Simulation summary

Within r²SCAN, HfRhPtIn [I-4m2] is found to have a reflectance (450 nm) of 47 %, a reflectance (550 nm) of 56 %, a reflectance (633 nm) of 53 % and a reflectance (650 nm) of 53 %.

PtNi$_3$La$_2$As$_4$ [P$\bar{4}$m2] was studied in r²SCAN, where its reflectance (450 nm) equals 44 %, its reflectance (550 nm) equals 44 %, its reflectance (633 nm) equals 46 % and its reflectance (650 nm) equals 47 %.

AuMgLaGe$_2$ [I$\bar{4}$m2] was studied in r²SCAN, where its reflectance (450 nm) equals 50 %, its reflectance (550 nm) equals 50 %, its reflectance (633 nm) equals 48 % and its reflectance (650 nm) equals 48 %.

Zn$_2$AuSc$_3$ [P$\bar{3}$m1] was studied in r²SCAN, where its reflectance (450 nm) equals 41 %, its reflectance (550 nm) equals 44 %, its reflectance (633 nm) equals 47 % and its reflectance (650 nm) equals 48 %.

Within r²SCAN, Al$_3$RuSc$_2$ [R$\bar{3}$m] is found to have a reflectance (450 nm) of 49 %, a reflectance (550 nm) of 50 %, a reflectance (633 nm) of 54 % and a reflectance (650 nm) of 54 %.

GaRuCrTi [F$\bar{4}$3m] was studied in r²SCAN, where its reflectance (450 nm) equals 51 %, its reflectance (550 nm) equals 48 %, its reflectance (633 nm) equals 55 % and its reflectance (650 nm) equals 54 %.

Within r2SCAN+rVV10, HgCsTe$_2$ [Cccm] is found to have a reflectance (450 nm) of 25 %, a reflectance (550 nm) of 30 %, a reflectance (633 nm) of 26 % and a reflectance (650 nm) of 26 %.

CuHf$_4$C$_2$ [Cmcm] was studied in r²SCAN, where its reflectance (450 nm) equals 38 %, its reflectance (550 nm) equals 40 %, its reflectance (633 nm) equals 46 % and its reflectance (650 nm) equals 48 %.

Zn$_6$Y$_2$Ba [P6/mmm] was studied in r²SCAN, where its reflectance (450 nm) equals 42 %, its reflectance (550 nm) equals 49 %, its reflectance (633 nm) equals 62 % and its reflectance (650 nm) equals 64 %.

Within r²SCAN, Fe$_2$MgY$_2$ [P4/mbm] is found to have a reflectance (450 nm) of 54 %, a reflectance (550 nm) of 53 %, a reflectance (633 nm) of 57 % and a reflectance (650 nm) of 58 %.

Within r²SCAN, PdCu3Al4 [P4/mmm] is found to have a reflectance (450 nm) of 67 %, a reflectance (550 nm) of 71 %, a reflectance (633 nm) of 69 % and a reflectance (650 nm) of 69 %.

AgInGaBi [F-43m] was studied in r²SCAN, where its reflectance (450 nm) equals 83 %, its reflectance (550 nm) equals 83 %, its reflectance (633 nm) equals 81 % and its reflectance (650 nm) equals 81 %.